- tetragonal yttrium orthoniobate (101) surface, 14.0 Å film: DFT-r2SCAN electron affinity 1.6 eV
- NbTi2Mo2S10 in Cm, #8, neutral V_Ti (site 2 of 2), 30-atom cell: r2SCAN+rVV10 (remark: doubtful: the cell, or its vacuum, may be too small for this result) density of states within about 0.4 eV of the Fermi level 0.387 states/eV per atom
- MgTiCu4 in P4/mmm, #123, neutral V_Cu (14-fold site), 24-atom cell: DFT-r2SCAN mean outward shift of the defect site's first shell of neighbours -0.072 Å, largest shift of a host atom 0.226 Å
- MgPd2Au5 in Pbam, neutral Au-on-Pd antisite, 32-atom cell, from the pure elements: DFT-r2SCAN formation energy 0.4 eV
- ordered PbS0.4Se0.6 in C2/m, #12, Al_Pb (next to 6 Se), 1 in 15: DFT-PBEsol lattice constant a 7.361 Å, lattice constant b 4.234 Å, lattice constant c 17.28 Å, mean distance from the doped site to its 6 nearest neighbours 2.643 Å, change in volume per atom -2.340 %
- antimony sulfide iodide in C2/m, #12, Br_I, 1 in 12: HSE06+D3(BJ) (remark: doubtful: it includes the strain energy of another functional's geometry) substitution energy -0.2 eV
- HgMnF6 in R-3, #148, neutral F_i, 32-atom cell: DFT-r2SCAN net spin moment of the cell 13 μB, largest spin moment on one atom 2.564 μB
- CsCdZn3As3 in Pmm2, #25, neutral Zn_i, 32-atom cell, from the pure elements: DFT (LDA) (remark: doubtful: it includes the strain energy of another functional's geometry) formation energy 1.3 eV
- Pt8In in I4/mmm, (100) surface, 12.6 Å film: HSE12s density of states within about 0.2 eV of the Fermi level 0.770 states/eV per atom
- SrCaNCl in R3m: DFT-HSE06 formation energy -1.5 eV/atom
- Li2TlI3 in P-4m2: DFT-HSE06 shear modulus (Hill average) 5.04 GPa, Young's modulus (Hill average) 13.67 GPa, elastic constant C11 28.37 GPa, elastic constant C12 6.91 GPa, elastic constant C13 11.53 GPa, elastic constant C33 26.37 GPa
- YAgSe2 in P212121, (001) surface, 13.6 Å film: optB88-vdW (remark: doubtful: it includes the strain energy of another functional's geometry) surface energy 0.6 J/m2
- Hf3Zr3TaN8 in R-3m, #166, neutral Ta_Zr, 30-atom cell, from the pure elements: PET-OMat-S (machine-learned potential) formation energy 1.7 eV
- YInS3 in Cm, #8: rev-vdW-DF2 calculated band gap 1.0 eV
- LiAgAl2S4 in I-4, As substituting for S, 1 in 16: DFT-r2SCAN net spin moment of the cell 1 μB, largest spin moment on one atom 0.335 μB
- IrNiSi4 in R-3m, #166, Zn_Si (4-fold site), 1 in 16: r2SCAN+SOC substitution energy 0.4 eV
- In2GaTeSe2 in Cm, #8, nanosheet, 1 layer: rVV10 (remark: doubtful) ionization potential 5.6 eV
- Ba2SrSn2Sb4 in C2/m, #12: DFT-HSE06 calculated band gap 0.0 eV
- Ag6SnSb in P4/mmm, #123, neutral V_Sn, 32-atom cell: HISS density of states within about 0.4 eV of the Fermi level 0.245 states/eV per atom
- Hf2Ni9Sn in P4/mmm, #123, neutral V_Ni (site 3 of 4), 48-atom cell: DFT-r2SCAN mean outward shift of the defect site's first shell of neighbours -0.004 Å, largest shift of a host atom 0.077 Å
- SrY2Al9 in R-3m: DFT-HSE06 density of states within about 0.4 eV of the Fermi level 0.361 states/eV per atom
- Fr2Sb3 in Fmmm, #69: DFT-HSE06 lattice constant a 10.48 Å, lattice constant b 11.53 Å, lattice constant c 17.39 Å, density 5.132 g/cm³, mean distance to the nearest neighbour 3.304 Å, mean distance from Sb to its 2 nearest neighbours 2.765 Å
- CuMoO4-III in P-1: optB88-vdW (remark: not the ground state) density of states within about 0.4 eV of the Fermi level 0.345 states/eV per atom, largest spin moment on one atom 0.000 μB
- V4NiGaC2 in P-6m2, #187, Si_Ga, 1 in 4: DFT-r2SCAN lattice constant a 2.884 Å, lattice constant c 12.45 Å, mean distance from the doped site to its 12 nearest neighbours 2.761 Å, change in volume per atom -0.644 %